Calculated properties

formula & space group & theory & volume [Å³ per atom] \\
\hline
NiIrO4 & P2/c & r2SCAN+U & 10.3 \\
NaW$_7$O$_{17}$(PO$_4$)$_2$ & P1 & r2SCAN+U & 13.5 \\
CaCu$_2$Al$_5$ & Immm & DFT (r2SCAN) & 17.1 \\
CsSiF$_5$ & Imm2 & DFT (r2SCAN) & 22.1 \\
AcHI$_2$ & R3m & r2SCAN+rVV10 & 32.6 \\
Hf3V8W & P3m1 & DFT (r2SCAN) & 15.5 \\
LaYIn4 & Imm2 & DFT (r2SCAN) & 27.1 \\
Pu3Cl3F5 & P-62m & DFT (r2SCAN) & 23.4 \\
CsMnRu$_2$O$_8$ & P$\bar{1}$ & DFT (r2SCAN) & 16.9 \\
Tb$_4$PdGa$_{12}$ & Im$\bar{3}$m & DFT (r2SCAN) & 18.6 \\
TaNbAs$_2$ & Imm2 & DFT (r2SCAN) & 17.5 \\
Ca$_3$Pd$_2$In$_2$ & Pbcm & DFT (r2SCAN) & 25.1 \\